Calculated properties

K2Cd2Cl3I3 (No. 115) / HSE06 hybrid DFT / computed direct band gap 2.063 eV